Compound & Space group & System & Theory & Remark & Result \\
\hline
Lu2Mn3B2P4 & Cmmm, No. 65 & - & DFT-PBE & - & largest single-site spin moment (m_max) 2.450 Bohr magnetons \\
GdYbAl2O6 & P-3m1, No. 164 & at 10 GPa & DFT-PBEsol & 4f moments left out & largest single-site spin moment (m_max) 6.761 Bohr magnetons \\
MgMnGe2O6 & C2/c, No. 15 & - & PBE+U & - & largest single-site spin moment (m_max) 4.620 Bohr magnetons \\
MnSnCl6 & R3, No. 146 & +3% biaxial strain in the (0001) plane, other dimensions held & rev-vdW-DF2 & - & largest single-site spin moment (m_max) 4.411 Bohr magnetons; strain energy E_s 6.589 meV/atom; ⟨σ_∥⟩ (tension positive) 1.571 GPa \\
RuTaO4 & Cmmm, No. 65 & - & DFT-PBEsol & doubtful & largest single-site spin moment (m_max) 0.201 Bohr magnetons \\
ordered Na0.75Li0.25FeO2 & P1, No. 1 & - & DFT-r2SCAN & - & largest single-site spin moment (m_max) 3.542 Bohr magnetons \\
Rb6Mn2O7 & P21/c & - & PBE+U & - & largest single-site spin moment (m_max) 2.880 Bohr magnetons \\
TlMnZrF7 & Cmcm, No. 63 & - & DFT-r2SCAN & - & largest single-site spin moment (m_max) 4.650 Bohr magnetons \\
BaNi2Sb2O8 & R3, No. 146 & - & TPSS & - & largest single-site spin moment (m_max) 1.539 Bohr magnetons \\
K2Bi2Co2O7 & C2/m & - & PBE+U & - & largest single-site spin moment (m_max) 2.940 Bohr magnetons \\
MnTa2O6 & P42/mnm & - & PBE+U & - & largest single-site spin moment (m_max) 4.476 Bohr magnetons \\
VNbO4 & Pmma & spins ferromagnetic & DFT-HSE06 & - & largest single-site spin moment (m_max) 1.713 Bohr magnetons \\